Simulation summary

Within ωB97M-V/SMD//B3LYP-D4 with no outer waters, [MoO₂(OH)₂(H₂O)] in water (distorted trigonal bipyramidal, singlet) is found to have a lowest Wiberg bond index (WBI) among the molybdenum–oxo bonds of 1.68, a highest Mo–oxo Wiberg bond order of 1.75, a Wiberg bond index (WBI) between Mo and the hydroxo ligand of 0.80 and a Mo–OH2 Wiberg bond index of 0.14.